a 6-atom Re cluster on monolayer 1T-HfS2, lowest flat-lying form / r2SCAN+rVV10 (remark: the flat form isn't level) / shortest intracluster Re–Re distance 2.24 Å / d_min(S_surf) 2.25 Å / total Bader charge of the cluster 1.21 e / cluster-projected net spin moment, Hirshfeld scheme 0.1 Bohr magnetons / cluster/support interaction energy with the isolated cluster kept at its adsorbed geometry (positive for attraction) 7.47 eV
adsorbed rhenium cluster of 3 atoms on clean distorted cubic TaN(100), lowest flat-lying form / PBEsol (remark: a soft, vacancy-free slab, unlike the real crystal) / shortest intracluster Re–Re distance 2.46 Å / d_min(N_surf) 1.92 Å / total Bader charge of the cluster -0.56 e / cluster-projected net spin moment, Hirshfeld scheme 0.0 Bohr magnetons / cluster/support interaction energy with the isolated cluster kept at its adsorbed geometry (positive for attraction) 12.17 eV
a 4-atom Re cluster on monolayer h-BN, lowest heaped or upright form / r2SCAN+rVV10 / shortest intracluster Re–Re distance 2.22 Å / d_min(N_surf) 2.30 Å / total Bader charge of the cluster 0.11 e / cluster-projected net spin moment, Hirshfeld scheme 1.9 Bohr magnetons / cluster/support interaction energy with the isolated cluster kept at its adsorbed geometry (positive for attraction) 1.36 eV